Simulation summary

compound  space group  theory  θD from the mean sound velocity [K]
Ca4Ru4BC3  I4mm  DFT (r2SCAN)  366.0
orthorhombic Hf2O  Pnnm  DFT (r2SCAN)  396.1
Zr3N2  Immm  DFT (r2SCAN)  548.9
tetragonal Fr2MoOCl5  I4mm  DFT (PBEsol)  118.4
Ta2Nb9  C2/m  DFT (PBEsol)  249.3
tetragonal Sr3BeN2O  P4/mmm  DFT (PBEsol)  371.0
hexagonal RbZnP  P6_3/mmc  DFT (PBEsol)  295.7
orthorhombic CdAlInO4  Imma  DFT (r2SCAN)  458.4
monoclinic NbPt6Ni2  C2/m  DFT (PBEsol)  322.4
tetragonal Sc4BiTe2Se  I4/mmm  PET-OMat-S (machine-learned potential)  244.7
triclinic Ba4Li3AgHf2S10  P1  PET-OMat-S+D3(BJ) (machine-learned potential)  255.7
monoclinic Zr2PtGe  P2_1/m  DFT (PBEsol)  321.2
monoclinic Sc2BiSbS4  C2  PET-OMAD-S (machine-learned potential)  224.8
monoclinic Ag5SnSe6  C2/m  DFT (PBEsol)  200.4
BaHfAs2  C2/m  DFT (r2SCAN)  270.9
monoclinic FePdSb4  P2_1/c  DFT (PBEsol)  245.3